[PBEsol] C14 HfAl2: density ρ = 7.61 g/cm^3, energy relative to the most stable decomposition products = -28 meV per atom, Fermi-level density of states = 0.30 per eV per atom; vs lab value: density = 7.532 g/cm³ (X-ray)
[r2SCAN] half-Heusler YPtSb: density ρ = 9.44 g/cm^3, energy relative to the most stable decomposition products = -173 meV per atom, energy of cohesion = 5.47 eV/atom
[r2SCAN] ThU3C4 in Cmmm: density ρ = 12.59 g/cm^3, energy relative to the most stable decomposition products = 28 meV per atom, energy of cohesion = 6.88 eV/atom, Fermi-level density of states = 0.61 per eV per atom
[r2SCAN] YGaSn2 in Cmcm, orthorhombic: density ρ = 6.54 g/cm^3, energy relative to the most stable decomposition products = 114 meV per atom, energy of cohesion = 3.77 eV/atom, Fermi-level density of states = 0.44 per eV per atom
[HSE06] Al7Si16BC16N8 in P3m1: density ρ = 3.26 g/cm^3, energy relative to the most stable decomposition products = 55 meV per atom
[r²SCAN+rVV10] Li2CdSnS4 in C2221: density ρ = 3.29 g/cm^3, energy relative to the most stable decomposition products = 41 meV per atom, energy of cohesion = 3.51 eV/atom
[r²SCAN+rVV10] ZnBe2Se3 in Imm2: density ρ = 4.74 g/cm^3, energy relative to the most stable decomposition products = 13 meV per atom, energy of cohesion = 3.82 eV/atom
[r²SCAN+rVV10] Al2SnTe4 in I422, tetragonal: density ρ = 5.19 g/cm^3, energy relative to the most stable decomposition products = 61 meV per atom, energy of cohesion = 3.40 eV/atom
[r²SCANh] LiBa24N8F23 in Cm: density ρ = 4.92 g/cm^3
[r²SCAN+U] LiTi7V7O24(SO4) in P1, triclinic: density ρ = 3.78 g/cm^3, energy relative to the most stable decomposition products = 98 meV per atom
[r²SCANh] AgIn7V7O28(ClO4) in P1, triclinic: density ρ = 4.60 g/cm^3, energy relative to the most stable decomposition products = 70 meV per atom
[HSE06] Ba16OSe15 in Im-3m, cubic: density ρ = 4.96 g/cm^3, energy relative to the most stable decomposition products = 39 meV per atom
[r²SCAN+rVV10] Sr2CdF6 in I4/mmm: density ρ = 4.98 g/cm^3, energy relative to the most stable decomposition products = 22 meV per atom, energy of cohesion = 4.85 eV/atom
[r2SCAN] Ca2WH6 in R-3m, rhombohedral: density ρ = 4.36 g/cm^3, energy relative to the most stable decomposition products = 123 meV per atom, energy of cohesion = 3.23 eV/atom
[r2SCAN] ThZnAsN in R-3m, rhombohedral: density ρ = 8.24 g/cm^3, energy relative to the most stable decomposition products = 31 meV per atom, energy of cohesion = 5.06 eV/atom
[r2SCAN] Bi2MgCdZnBr12 in P312, trigonal: density ρ = 4.79 g/cm^3, energy relative to the most stable decomposition products = 29 meV per atom, energy of cohesion = 2.50 eV/atom
[r2SCAN] Li31MnO8SeCl15 in P4mm, tetragonal: density ρ = 2.22 g/cm^3, energy relative to the most stable decomposition products = 40 meV per atom, energy of cohesion = 3.69 eV/atom
[r2SCAN] Lu4Zr2Nb4GeC8 in P2/m, monoclinic: density ρ = 8.57 g/cm^3, energy relative to the most stable decomposition products = 76 meV per atom, energy of cohesion = 6.96 eV/atom, Fermi-level density of states = 0.49 per eV per atom
[r2SCAN] Ca2PtZn2As3 in P6_3/mmc, hexagonal: density ρ = 6.19 g/cm^3, energy relative to the most stable decomposition products = 28 meV per atom, energy of cohesion = 3.58 eV/atom, Fermi-level density of states = 0.23 per eV per atom
[r2SCAN] LiRhSi2O6 in C2/c, monoclinic: density ρ = 4.17 g/cm^3, energy relative to the most stable decomposition products = 31 meV per atom, energy of cohesion = 5.71 eV/atom
[r2SCAN] KZr3O2N2 in R-3m, rhombohedral: density ρ = 5.89 g/cm^3, energy relative to the most stable decomposition products = 60 meV per atom, energy of cohesion = 6.47 eV/atom, Fermi-level density of states = 0.31 per eV per atom
[r²SCAN+U] Ba8Cu6I2O15 in Fm-3m, cubic: density ρ = 6.39 g/cm^3, energy relative to the most stable decomposition products = 84 meV per atom
[r²SCAN+rVV10] Sn4As2Se in R-3m, rhombohedral: density ρ = 6.50 g/cm^3, energy relative to the most stable decomposition products = 29 meV per atom, energy of cohesion = 3.41 eV/atom, Fermi-level density of states = 0.21 per eV per atom
[r²SCAN+U+rVV10] CuSeO4 in Pnma: density ρ = 4.73 g/cm^3, energy relative to the most stable decomposition products = -55 meV per atom
[r2SCAN] SrBiAlTiO6 in R3, rhombohedral: density ρ = 6.62 g/cm^3, energy of cohesion = 5.79 eV/atom
[r2SCAN] Ca21HgSn6Te28 in R-3: density ρ = 4.85 g/cm^3, energy relative to the most stable decomposition products = 37 meV per atom, energy of cohesion = 3.74 eV/atom
[r²SCAN+rVV10] SrMgHg10Se4S8 in P1, triclinic, NSP calculation: density ρ = 7.16 g/cm^3, energy of cohesion = 2.42 eV/atom
[r²SCAN+rVV10] SrIn2Se4 in Pnma: density ρ = 5.88 g/cm^3, energy relative to the most stable decomposition products = 22 meV per atom, energy of cohesion = 3.76 eV/atom
[r2SCAN] ScSiSb in P4/nmm, tetragonal: density ρ = 5.24 g/cm^3, energy relative to the most stable decomposition products = 263 meV per atom, energy of cohesion = 4.22 eV/atom, Fermi-level density of states = 0.56 per eV per atom
[r²SCAN+U+rVV10] Al4Cr5Se12 in P2/m, monoclinic: density ρ = 4.63 g/cm^3, energy relative to the most stable decomposition products = 28 meV per atom, Fermi-level density of states = 0.15 per eV per atom
[r2SCAN] TlTaNb12O33 in Pmmm: density ρ = 4.69 g/cm^3, energy relative to the most stable decomposition products = 27 meV per atom, energy of cohesion = 6.67 eV/atom
[r²SCAN+rVV10] La4C9 in R3c, rhombohedral: density ρ = 5.47 g/cm^3, energy of cohesion = 6.94 eV/atom